First-principles data

r²SCAN+rVV10 run on SrTiO₃ perovskite (1 Sc replacing Ti, 1 H interstitial, 8-f.u. cell), lowest arrangement found, stress-free, space group P1 (remark: not checked against measurements) finished: computed energy gap = 2.34 eV
ωB97M-V//ωB97X-D3(BJ) run on reaction AsHBr⁺(g) → AsBr(g) + H⁺(g) (remark: not checked against measurements) finished: reaction energy for dissociation at 0 K = 7.47 eV
r2SCAN meta-GGA run on B₃C₄Lu₄ (P1̄), r2SCAN structure, axes a < b < c finished: ρ·λ (constant-MFP model, with ρ taken as 3/Tr σ) = 24.9 ×10⁻¹⁶ Ω m²
harmonic transition-state theory on rev-vdW-DF2 run on elementary step Si₃H₈(ads) + Cl(ads) → SiH₃SiH₂SiH₂(ads) + HCl(ads) on CsCl-type RuSi(110) with Ru/Si termination (remark: this method missed its lab check on barriers; an adsorbate has partly split) finished: log10 k_fwd (s⁻¹ per site, unit coverages) at 200 °C = 1.2, log10 k_fwd (s⁻¹ per site, unit coverages) at 300 °C = 3.1, log10 k_fwd (s⁻¹ per site, unit coverages) at 400 °C = 4.5, log10 of the reverse rate constant in s⁻¹ at 300 °C, per site at unit coverages = 9.7
ωB97M-V//ωB97X-D3(BJ) run on process RuO(OH)₂(g) + e⁻ → Ru(OH)₂(g) + O⁺(g) + 2e⁻ (remark: not checked against measurements; a ground state's spin is unsure) finished: 0 K thermochemical limit for the reaction = 18.26 eV
transition-state theory on optB88-vdW//r²SCAN+rVV10 run on amorphous HfO₂ surface with an OH density of 6.7 nm⁻², pyridine adsorbed, 1.19 nm² cell (remark: not checked against measurements; one patch of a glass that a learned potential made) finished: k_B T² d ln k_des/dT for molecular desorption at 250 °C = 1.28 eV, log10(k_des/s⁻¹) for molecular desorption at 150 °C = 1.8, log10(k_des/s⁻¹) for molecular desorption at 250 °C = 4.7, log10(k_des/s⁻¹) for molecular desorption at 350 °C = 6.7, log10(k_des/s⁻¹) for molecular desorption at 450 °C = 8.1
HSE06 hybrid DFT run on low quartz (O₂Si), iridium interstitial defect, in its lowest form at each charge (remark: the supercell may bias an open shell's anisotropy; not checked against measurements) finished: biaxial strain coefficient of the formation energy, (001) plane, tensile strain positive, charge state q = 0 = -91 meV/%, strain sensitivity of the defect formation energy under [100] uniaxial tensile stress, signed minimum over orientations (q = 0) = -63 meV/%, rate of change of the formation energy with uniaxial-stress tensile strain along [100], q = 0, highest value over orientations = -22 meV/%
ωB97M-V//r²SCAN+rVV10 run on amorphous Si3N4 with 4.3 NH2 and 4.3 NH per nm², reaction [C4H11O3Si]* + Mo(CO)6 → [C4H11O3Si]Mo(CO)5* + CO at a full inhibitor layer of butyltrihydroxysilane (bound by Si(nBu)(OH)3 + NH2* → SiC4H11O3* + NH3; 3.4 per nm²), 1.16 nm² cell (remark: not checked against measurements; its edge-sharing tetrahedra may be unusually reactive; one patch of a glass that a learned potential made; the separated products may be too high; the slab has a lower form) finished: reaction energy from the separated reactants to the separated products = 1.08 eV
DFT (PBEsol) run on Ce-doped m-HfO₂ (P21/c), 9.38 cat% Ce, stress-free, one quasi-random Hf29Ce3O64 cell finished: average clamped static dielectric constant = 19.6, lowest principal static κ at fixed strain = 16.6, intermediate principal static dielectric constant at constant strain = 20.1, highest principal static k value at fixed strain = 22.3
ωB97X-D3(BJ) run on gaseous B(OEt)2⁻, singlet, anion of: diethoxoboron finished: stockholder (Hirshfeld) charge on B = -0.28 e, Hirshfeld charge on each ethoxo ligand = -0.36 e
r2SCAN meta-GGA run on α-Al₂O₃, gold interstitial defect, net spin 1 μB at charge +2 and 0 μB at charge +1 (remark: the same atoms are lower as another defect; it has rearranged away from the named sites; such energies were too low in their lab check) finished: E_em for electron capture at q = +2 (vertical, if radiative) = 3.39 eV, E_abs for electron photoemission to the conduction band from q = +1 (vertical) = 6.17 eV, vertical optical emission energy, defect to valence band, charge +1 before capture = 0.98 eV, vertical photoionization energy for hole emission from charge state +2 = 3.76 eV
rev-vdW-DF2//r²SCAN+rVV10 run on clean (110) surface of molybdenum, full inhibitor layer of 1,2,4-triazole (bound by triazole → C2H3N3*), 1.54 nm² cell, 2.6 molecules per nm² (remark: r2SCAN+rVV10 missed its lab check on layers' densities and losses) finished: average reaction energy per molecule = -4.62 eV, reaction energy of putting back the most weakly held molecule = -4.38 eV
ωB97M-V/C-PCM//B3LYP-D4 run on aqueous cleavage of the Si-N bond of SiF3-NHSiH3 (a cluster model of silicon nitride) by water (helped by NH4⁺), 3 further explicit waters, etchant at 1 mol/L, associative path (remark: this method missed its lab check; ωB97M-V's Si-N barriers are far below those from measured etch rates) finished: free energy of activation ΔG_act (25 °C, max. rise from reactants or any prior minimum) = 45.3 kJ/mol, log10 of the Eyring rate constant per bond (s⁻¹) at 25 °C and 1 M etchant = 4.9
r²SCAN with half a core hole run on non-crystalline In–Ga–Zn oxide with [In]:[Ga]:[Zn] = 4:2:3, O atom (neighbours Ga at 1.94 Å (which has 5 O), Zn at 1.96 Å (4 O), In at 2.21 Å (6 O), In at 2.25 Å (5 O); 2.45 Å from the defect) at an O vacancy (charge 0; the missing O was bonded to 3 In and 1 Zn; nearest metals In at 1.9 Å, In at 2.2 Å, Zn at 2.3 Å, In at 2.3 Å and Zn at 3.2 Å), 1 eV broadening, energy scale calibrated to ZnO's measured peak (remark: such values missed their lab check; a learned potential made the glass; it may ionize in a larger cell) finished: leading-edge position of the O K-edge XAS at σ_abs = 0.25 Mb = 531.61 eV, O K-edge absorption centroid position in the 528–548 eV window = 539.03 eV, O K-edge XAS peak position (1st of 5 peaks) = 533.7 eV, O K-edge photoabsorption peak location (no. 2 of 5) = 539.5 eV, O K-edge absorption peak energy (3rd of 5 peaks) = 541.5 eV, energy position of peak 4 of 5 in the O K-edge X-ray absorption near-edge structure = 543.9 eV
HSE06 on r²SCAN geometries run on amorphous In-Zn oxide (In:Zn = 5:1), O atom (bonded to 2 In and 2 Zn; 4.00 Å from the defect) at an O vacancy (charge +2; the missing O was bonded to 4 In and 1 Zn; nearest metals Zn at 2.2 Å, In at 2.5 Å, In at 2.6 Å, In at 2.7 Å and In at 2.8 Å) (remark: such values missed their lab check; a learned potential made the glass; the sign means little, as η is near 1) finished: ¹⁷O quadrupole coupling C_Q (eQV_zz/h) = -2.12 MHz
optB88-vdW on rev-vdW-DF2 geometries run on pristine (0001) facet of Co, ordered monolayer of the phosphonic acid C11H23O3P (R-PO(OH)2 → RPO3H* + ½ H2, R = undec-10-enyl), 4.76 molecules per nm², 1 per cell (remark: not checked against measurements; uncertain by about 0.2 μB) finished: Δμ_spin of the ferromagnetic slab (coated − uncoated) = 0.0 μB per molecule